| crystal | case | method | remark | ΔE_B(O 1s, initial state) with respect to the pristine-film O average [eV] |
|---|---|---|---|---|
| amorphous InGaZnO4 of low density (5.24 g/cm³) | O atom (neighbours Ga at 1.83 Å (which has 4 O), Zn at 1.93 Å (4 O), Zn at 1.95 Å (4 O)), defect-free, quenched sample 8 | r²SCAN | not checked against measurements; a learned potential made the glass | -0.14 |